[r2SCAN on HSE06 geometries] baddeleyite (zirconium oxide), complex of a nitrogen atom occupying an oxygen lattice site and a carbon atom occupying an oxygen lattice site, charge +2, spin 1/2, on the O site with 3 Zr at a mean 2.09 Å and the O site with 3 Zr at a mean 2.09 Å, about C1 symmetry, nucleus: O with 3 Zr at 2.08 to 2.18 Å, 2.64 Å from the atom with the most spin (remark: in a test radical the isotropic part was over 25% off the all-electron value): isotropic hyperfine parameter a for ¹⁷O = -2.41 MHz, anisotropic ¹⁷O hyperfine coupling constant b (A∥ = a + 2b) = -2.41 MHz
[r2SCAN on HSE06 geometries] α-quartz SiO2 in P3221, Hf on Si's site next to interstitial Li, charge 0, spin 1/2, about C2 symmetry, nucleus: O with 2 Si at 1.60 to 1.62 Å, 4.03 Å from the atom with the most spin, mean of 2 alike (remark: this charge is never the stable one; in a test radical the isotropic part was over 25% off the all-electron value): isotropic hyperfine parameter a for ¹⁷O = -4.73 MHz, anisotropic ¹⁷O hyperfine coupling constant b (A∥ = a + 2b) = -0.32 MHz
[r2SCAN on HSE06 geometries] IGZO in P2/m, nitrogen interstitial defect, Ga and Zn ordered in rows, charge 0, spin 1/2, about Cs symmetry, nucleus: O with 1 N at 1.34 Å and 2 In at 2.15 Å, 1.34 Å from the atom with the most spin (remark: in a test radical the isotropic part was over 25% off the all-electron value): isotropic hyperfine parameter a for ¹⁷O = -31.9 MHz, anisotropic ¹⁷O hyperfine coupling constant b (A∥ = a + 2b) = -34.1 MHz
[PBEsol on HSE06 geometries] bixbyite indium sesquioxide, complex of a silicon atom occupying an indium lattice site and a molybdenum atom occupying an indium lattice site, charge +2, spin 1, on the In site with 6 O at a mean 2.19 Å and the In site with 6 O at a mean 2.19 Å, about C1 symmetry, nucleus: O with 1 Mo at 1.92 Å and 2 In at 2.14 to 2.17 Å, 1.92 Å from the atom with the most spin: isotropic hyperfine parameter a for ¹⁷O = -4.14 MHz, anisotropic ¹⁷O hyperfine coupling constant b (A∥ = a + 2b) = -1.90 MHz, ¹⁷O C_Q = 3.45 MHz, Voronoi spin population of the atom = 0.033 electrons
[DD-PBE0 on HSE06 geometries] alpha-aluminium oxide, mercury atom occupying an aluminum lattice site, charge 0, spin 1/2, about C1 symmetry, nucleus: O with 3 Al at 1.83 to 1.98 Å and 1 Hg at 2.05 Å, 4.13 Å from the atom with the most spin: isotropic hyperfine parameter a for ¹⁷O = -42.2 MHz, anisotropic ¹⁷O hyperfine coupling constant b (A∥ = a + 2b) = -37.7 MHz, ¹⁷O C_Q = -5.44 MHz, Voronoi spin population of the atom = 0.209 electrons
[HSE06] cubic yttrium(III) oxide in Ia-3, complex of a nitrogen atom occupying an oxygen lattice site and an aluminum atom occupying an yttrium lattice site, charge 0, spin 1/2, on the Y site with 6 O at a mean 2.28 Å, about C1 symmetry, nucleus: O with 3 Y at 2.17 to 2.20 Å, 2.83 Å from the atom with the most spin: isotropic hyperfine parameter a for ¹⁷O = -12.6 MHz, anisotropic ¹⁷O hyperfine coupling constant b (A∥ = a + 2b) = -7.73 MHz, ¹⁷O C_Q = 0.75 MHz, nuclear quadrupole coupling asymmetry η = 0.81, Voronoi spin population of the atom = 0.046 electrons, s-orbital spin population in the atom's PAW sphere = 0.002 electrons
[r2SCAN on HSE06 geometries] rutile germanium oxide, complex of an oxygen vacancy defect and a silicon atom occupying a germanium lattice site, charge +1, spin 1/2, about C2v symmetry, nucleus: O with 1 Si at 1.76 Å and 2 Ge at 1.91 to 1.98 Å, 3.37 Å from the atom with the most spin, mean of 4 alike (remark: this charge is never the stable one; in a test radical the isotropic part was over 25% off the all-electron value): isotropic hyperfine parameter a for ¹⁷O = -7.14 MHz, anisotropic ¹⁷O hyperfine coupling constant b (A∥ = a + 2b) = -1.60 MHz
[PBEsol on HSE06 geometries] baddeleyite-type hafnium dioxide, osmium atom occupying a hafnium lattice site, charge +3, spin 1/2, about C1 symmetry, nucleus: O with 1 Os at 2.16 Å, 3 Hf at 2.19 to 2.29 Å and 1 O at 2.47 Å, 2.16 Å from the atom with the most spin: isotropic hyperfine parameter a for ¹⁷O = -1.92 MHz, anisotropic ¹⁷O hyperfine coupling constant b (A∥ = a + 2b) = -3.71 MHz, ¹⁷O C_Q = -4.61 MHz, Voronoi spin population of the atom = 0.022 electrons
[r2SCAN on HSE06 geometries] zircon-type hafnium orthosilicate, complex of a titanium atom occupying a hafnium lattice site and an aluminum atom occupying a silicon lattice site, charge 0, spin 1/2, about Cs symmetry, nucleus: O with 1 Si at 1.63 Å and 2 Hf at 2.11 to 2.29 Å, 2.85 Å from the atom with the most spin, mean of 2 alike (remark: in a test radical the isotropic part was over 25% off the all-electron value): isotropic hyperfine parameter a for ¹⁷O = -3.93 MHz, anisotropic ¹⁷O hyperfine coupling constant b (A∥ = a + 2b) = -4.66 MHz
[HSE06] rutile SnO2 in P42/mnm, Al on Sn's site next to N on O's site, charge -1, spin 1/2, about C2v symmetry, nucleus: O with 3 Sn at 2.04 to 2.09 Å, 2.74 Å from the atom with the most spin: isotropic hyperfine parameter a for ¹⁷O = 7.20 MHz, anisotropic ¹⁷O hyperfine coupling constant b (A∥ = a + 2b) = -1.06 MHz, ¹⁷O C_Q = 6.24 MHz, nuclear quadrupole coupling asymmetry η = 0.17, Voronoi spin population of the atom = -0.002 electrons, s-orbital spin population in the atom's PAW sphere = -0.001 electrons
[PBEsol on HSE06 geometries] hexagonal lanthanum(III) oxide, complex of a lanthanum vacancy defect and a nitrogen atom occupying an oxygen lattice site, charge -3, spin 1/2, on the O site with 6 La at a mean 2.73 Å, about C1 symmetry, nucleus: O with 3 La at 2.28 to 2.31 Å, 3.44 Å from the atom with the most spin, mean of 2 alike: isotropic hyperfine parameter a for ¹⁷O = -1.77 MHz, anisotropic ¹⁷O hyperfine coupling constant b (A∥ = a + 2b) = -2.10 MHz, Voronoi spin population of the atom = 0.015 electrons
[r2SCAN on HSE06 geometries] β-Ga2O3 in C2/m, Pd on Ga's site, charge 0, spin 1/2, on the Ga site with 6 O at a mean 2.00 Å, about C1 symmetry, nucleus: O with 2 Ga at 1.81 to 1.89 Å and 1 Pd at 2.17 Å, 2.17 Å from the atom with the most spin (remark: in a test radical the isotropic part was over 25% off the all-electron value): isotropic hyperfine parameter a for ¹⁷O = -96.4 MHz, anisotropic ¹⁷O hyperfine coupling constant b (A∥ = a + 2b) = -26.5 MHz